Computed values

compound & system & method & remark & result \\
\hline
missing O atom near the interface of amorphous La2O3 with amorphous SiO2 & interface 2, depth 5.8 Å into a-La2O3, 3 lanthanum neighbors & DFT-r2SCAN & one site in one model; the glass itself may hold the carrier; a lower structure may be missing; the same calculation in HSE06 missed its lab check & transition level above valence band of amorphous La2O3 (+2/+1) 3.16 eV \\
O vacancy with 2 added F atoms near the amorphous La2O3/amorphous HfO2 interface & 0.5 angstroms inside the HfO2 (amorphous) from interface 1 & TASK & one site in one model; the glass itself may hold the carrier; includes a wider rearrangement of the stack; involves a charge at which the stack's own anions bond to each other; its depth differs with its charge; the same calculation in HSE06 missed its lab check & transition level above valence band of amorphous La2O3 (+3/+2) 0.24 eV; transition level above valence band of amorphous La2O3 (+2/0) 0.21 eV \\